Calculations on Sn3S2Se4 [#146] (at p = 2 GPa) with HSE06@PBE yield a theoretical energy band gap of 0.98 eV.
With PBE, we obtain for LuLaCrGa6 [F-43m] a net magnetization of 0.20 μB/atom.
With rigid-ion Morse (force field), we obtain for titanium orthosilicate (TiSiO4) [#186] ((0001)-plane biaxial strain: +0.5%) a volume of 20.1 Å^3/atom.
Calculations on GeSi3O8 [R3m] with PBEsol yield a lattice parameter a of 5.373 Å, a lattice parameter c of 26.42 Å, a ρ of 2.149 g cm⁻³ and a ⟨dNN⟩ of 1.626 Å.